{"formula": "NbW4", "sg": "C2/m, #12", "case": "(310) surface plane", "xc": "DFT (r2SCAN)", "surface energy σ [J/m2]": 3.51}
{"formula": "KCu2NbS4", "sg": "Ama2, #40", "case": "(010) surface plane", "xc": "DFT (r2SCAN)", "surface energy σ [J/m2]": 0.13}
{"formula": "VFe3Al2", "sg": "P-3m1", "case": "(0001) surface", "xc": "DFT (r2SCAN)", "surface energy σ [J/m2]": 2.17}
{"formula": "YMg8Cu4", "sg": "I4/mmm, #139", "case": "(310) surface plane", "xc": "DFT (r2SCAN)", "surface energy σ [J/m2]": 1.06}
{"formula": "SmTiCo11", "sg": "Imm2", "case": "(110) surface", "xc": "DFT (r2SCAN)", "surface energy σ [J/m2]": 2.22}
{"formula": "V2Mo13", "sg": "P-1, #2", "case": "(10-1) surface plane", "xc": "DFT (r2SCAN)", "surface energy σ [J/m2]": 3.20}
{"formula": "Ta3Sb", "sg": "Pm-3n, #223", "case": "(321) surface plane", "xc": "r²SCAN+rVV10", "surface energy σ [J/m2]": 2.45}
{"formula": "GdHg5", "sg": "P-62m, #189", "case": "(11-21) surface plane", "xc": "DFT (r2SCAN)", "surface energy σ [J/m2]": 0.53}
{"formula": "Ti2CuN", "sg": "Cmcm, #63", "case": "(130) surface plane", "xc": "DFT (r2SCAN)", "surface energy σ [J/m2]": 2.03}
{"formula": "Ag3P2O7", "sg": "Imma", "case": "(010) surface", "xc": "DFT (r2SCAN)", "surface energy σ [J/m2]": 0.50}
{"formula": "zirconium nitride", "sg": "P-6m2, #187", "case": "(10-10) surface plane", "xc": "r²SCAN+rVV10", "surface energy σ [J/m2]": 1.31}
{"formula": "molybdenum sulfide selenide", "sg": "Pnma, #62", "case": "(100) surface plane", "xc": "r²SCAN+D4", "surface energy σ [J/m2]": 0.16}
{"formula": "Ta8Au", "sg": "I4/mmm", "case": "(210) surface", "xc": "DFT (r2SCAN)", "surface energy σ [J/m2]": 2.66}
{"formula": "monteponite (cadmium oxide)", "case": "(100) surface plane", "xc": "DFT (r2SCAN)", "surface energy σ [J/m2]": 0.77, "measured": "CdO (Fm-3m): mean surface energy = 0.5 J/m² (rough surface enthalpy from heat of dissolution of powder, heat of solution calorimetry)"}
{"formula": "KErTe2", "sg": "R-3m, #166", "case": "(10-14) surface plane", "xc": "r²SCAN+rVV10", "surface energy σ [J/m2]": 0.41}
{"formula": "Sr8Cr7WO32", "sg": "P1, #1", "case": "(-111) surface plane, treated as non-magnetic", "xc": "DFT (r2SCAN)", "surface energy σ [J/m2]": 0.38}
{"formula": "Ti2BeB3", "sg": "Pmm2, #25", "case": "(110) surface plane", "xc": "DFT (r2SCAN)", "surface energy σ [J/m2]": 3.31}
{"formula": "La5GaSn2", "sg": "I4/mcm, #140", "case": "(111) surface plane", "xc": "DFT (r2SCAN)", "surface energy σ [J/m2]": 0.86}
{"formula": "spinel MgSc2Te4", "case": "(100) surface plane", "xc": "r²SCAN+rVV10", "remark": "may be polar", "surface energy σ [J/m2]": 0.62}
{"formula": "La2AlGe2", "sg": "Immm, #71", "case": "(010) surface plane", "xc": "r²SCAN+rVV10", "surface energy σ [J/m2]": 1.04}
{"formula": "Zr5Sb3N", "sg": "P6_3/mcm, #193", "case": "(11-22) surface plane", "xc": "DFT (r2SCAN)", "surface energy σ [J/m2]": 1.06}
{"formula": "Ga3SiCN3", "sg": "P3m1, #156", "case": "(10-11) surface plane", "xc": "DFT (r2SCAN)", "remark": "may be polar", "surface energy σ [J/m2]": 2.77}
{"formula": "LiAgSiF6", "sg": "P-31c, #163", "case": "(10-11) surface plane", "xc": "r²SCAN+rVV10", "surface energy σ [J/m2]": 0.45}
{"formula": "ScGeO", "sg": "P4/nmm, #129", "case": "(201) surface plane", "xc": "DFT (r2SCAN)", "surface energy σ [J/m2]": 0.97}
{"formula": "NbAs", "sg": "P-6m2", "case": "(21-30) surface", "xc": "DFT (r2SCAN)", "surface energy σ [J/m2]": 2.11}
{"formula": "Sc5O7", "sg": "C2/m, #12", "case": "(001) surface plane", "xc": "DFT (r2SCAN)", "surface energy σ [J/m2]": 1.29}
{"formula": "LiNdSn2O6", "sg": "Pmc2_1, #26", "case": "(210) surface plane", "xc": "DFT (r2SCAN)", "remark": "perhaps lowered by a distortion", "surface energy σ [J/m2]": 1.51}
{"formula": "Pd4Cu3Si", "sg": "I4/mmm, #139", "case": "(001) surface plane", "xc": "DFT (r2SCAN)", "surface energy σ [J/m2]": 1.65}
{"formula": "TaSi15B8P8", "sg": "C2", "case": "(20-1) surface", "xc": "DFT (r2SCAN)", "surface energy σ [J/m2]": 1.58}
{"formula": "ZnGa2SiAs4", "sg": "I-42m", "case": "(110) surface", "xc": "DFT (r2SCAN)", "surface energy σ [J/m2]": 0.75}
{"formula": "Pb5Bi3", "sg": "Amm2, #38", "case": "(100) surface plane", "xc": "r²SCAN+rVV10", "surface energy σ [J/m2]": 0.41}
{"formula": "Sr3Ta4O12", "sg": "Im-3m, #229", "case": "(211) surface plane", "xc": "DFT (r2SCAN)", "surface energy σ [J/m2]": 1.43}